DFT results

## TaWAs2Cl2 [P-6m2], at 6 GPa
optB88-vdW results
cell volume per atom: 17.9 Å³/atom

## Nb2Zr2N3 [I4/mmm]
LDA results
calculated band gap: 0.00 eV